Computed values

Q: What does PET-OMat-S (machine-learned potential) give for PdNiTe₂Se₂ in P2/m (1 + 1 superlattice)?
A: The energy of formation is -0.28 eV/atom.

Q: What does AM05 give for HfSnGeSiO₈ in P2 (2 + 2 superlattice) (remark: doubtful: it includes the strain energy of another functional's geometry)?
A: The energy of formation is -2.27 eV/atom.

Task: estimate the LDA result for RuPtNi₂Si₂Ge₂ in Pm (1 + 1 superlattice) (remark: doubtful: it includes the strain energy of another functional's geometry).
Answer: energy of formation -0.49 eV/atom

Q: What does LDA give for In2Ga2Sb3As in Cm (1 + 1 superlattice)?
A: The energy of formation is -0.13 eV/atom.

Task: estimate the r2SCAN+SOC result for SrNaIn2 in Fm-3m (remark: doubtful: it includes the strain energy of another functional's geometry).
Answer: energy of formation -0.33 eV/atom

Q: What does r²SCAN give for In₄AlGaSb₆ (indium aluminum gallium antimonide) in P3m1 (1 + 1 superlattice) (remark: doubtful: it includes the strain energy of another functional's geometry)?
A: The energy of formation is -0.22 eV/atom.

Q: What does PET-MAD-S 1.6 (machine-learned potential) give for Sn₆SiGe in P-4m2 (3 + 3 superlattice)?
A: The energy of formation is 0.07 eV/atom.

Task: estimate the GGA-PBEsol result for Sc₂AlInN₄ (scandium aluminum indium nitride) in Pmma (2 + 2 superlattice).
Answer: energy of formation -1.21 eV/atom